DFT (r2SCAN) predicts that MgSnBi2 (P4/mmm) has a DOS near EF (about ±0.2 eV) of 0.473 states/eV per atom and a Fermi velocity averaged over the Fermi surface of 8.835 10⁵ m/s. DFT (PBEsol) gives Ca3Ga4Si2 (C2/m) a DOS near EF (about ±0.2 eV) of 0.304 states/eV per atom. vdW-DF3-opt2 gives Zr4WN4 (I4/m) a DOS near EF (about ±0.2 eV) of 0.212 states/eV per atom. DFT (r2SCAN) predicts that Co2Cu4AgPt (Pmm2) has a DOS near EF (about ±0.2 eV) of 0.516 states/eV per atom, a degree of spin polarisation around EF of -47.02 % and a maximum site-projected spin moment of 2.029 μ_B. DFT (PBEsol) predicts that TiTa2Ge2 (P4/mbm) (+6.75% shear strain between [001] and [100]) has a DOS near EF (about ±0.2 eV) of 0.347 states/eV per atom, a strain energy Es of 30.89 meV per atom and a shear component of the stress tensor of 9.097 GPa. HSEsol predicts that MgSc2Rh (P4/mmm) (on the lattice of MgSc2Co) has a DOS near EF (about ±0.2 eV) of 0.443 states/eV per atom. WC predicts that Ba4Rh2Au2CN (I4/mmm) has a DOS near EF (about ±0.2 eV) of 0.322 states/eV per atom. DFT (r2SCAN) predicts that Ti2NbSiGe5 (C2) (pressure: 8 GPa) has a DOS near EF (about ±0.2 eV) of 0.295 states/eV per atom.